DFT results

Q: What does r2SCAN give for the nitrogen interstitial complexed with the oxygen interstitial (N_i–O_i) in 4H-silicon carbide (#186) (4H polytype, charge +1, Cs symmetry, local vibrational mode: the 5th highest of 5 found about its light atoms, in a phonon gap) (remark: its lab check passed, but had no case like this)?
A: The harmonic wavenumber is 655 cm-1, the harmonic wavenumber (¹⁸O in place of ¹⁶O at the defect's O) is 644 cm-1 and the harmonic wavenumber (³⁰Si in place of ²⁸Si at a Si 1.63 Å from the defect's N) is 650 cm-1.

Q: What does DD-r2SCAN give for the carbon interstitial (C_i) in beta-silicon nitride (spin-polarized, total moment 1 μB at charge state +3 and 0 μB at charge state +2, not the lowest-energy structure but a metastable one at charge state +2) (remark: such values missed their lab check)?
A: The emission width at 0 K (electron capture at charge +3) is 0.77 eV.

Q: What does HISS give for oxygen vacancy near the a-Hf0.5Zr0.5O2/a-SiO2 interface (at a depth of 5.6 Å in amorphous Hf0.5Zr0.5O2 from interface 1, 3-fold coordinated by Zr) (remark: one site in one model; shallow levels aren't counted; a lower structure may be missing)?
A: The stable charge with the Fermi level at the VBM of amorphous Hf0.5Zr0.5O2 is 2 e and the stable charge with the Fermi level at the CBM of amorphous Hf0.5Zr0.5O2 is -2 e.

Q: What does rev-vdW-DF2 give for SiH3(NiPr2) adsorbed on Mo(110), with half a layer of O in threefold hollows (2×1) (coverage 0.89 per nm², reacted: split into SiC6H16N (on O) and H (on Mo), 1 Si-H bond opened) (remark: not checked against measurements; other products may be lower)?
A: The reactive adsorption energy from the gas (negative if exothermic) is -1.91 eV.

Q: What does PBEsol + Boltzmann transport with a constant relaxation time give for NaPb3 (Pm-3m) (r2SCAN structure) (remark: the same calculation in r2SCAN missed its lab check on Hall coefficients for a constant mean free path)?
A: The ordinary weak-field Hall coefficient at 295 K (negative if electron-like) is -1.04 ×10⁻¹⁰ m³/C.

Task: estimate the r2SCAN+rVV10 result for a short-circuited SrVO3/PbTiO3/SrVO3 (001) capacitor with a tetragonal P4mm film and VO2-terminated electrodes (17-cation-layer film, PbO termination, SrVO3 (cubic perovskite) strained to the film lattice, abrupt monodomain model) (remark: this method missed its lab check; carriers spilled into the film in r2SCAN+rVV10, so barriers and fields reflect a pinned band edge, not the interface; includes any change in the interface's bonding).
Answer: change in the electron barrier on polarization switching (pointing away from the electrode minus toward it) 1.15 eV, change in the electron barrier on polarization switching (pointing away from the electrode minus toward it, scaled to a thick film) 1.47 eV and effective screening length 0.071 Å

Q: What does r2SCAN give for fluorine interstitial defect in amorphous In-Ga-Zn oxide of metal composition In:Ga:Zn = 5:1:6 (q = -1, fluoride, d(F–Zn) = 2.12 Å, d(F–In) = 2.12 Å) (remark: a learned potential made the glass)?
A: The highest harmonic wavenumber of the defect's atoms, with the host held is 390 cm-1 and the Bader charge of that F is -0.79 e.

Q: What does rev-vdW-DF2 give for atomic Al adsorbed on Al/Ni-terminated NiAl(110) (A = 0.94 nm²) (remark: lies above a mixture of thinner and denser layers in rev-vdW-DF2)?
A: The work function (10.7 per nm²) is 4.60 eV and the mean Bader charge per adsorbate (10.7 per nm²) is 0.35 e.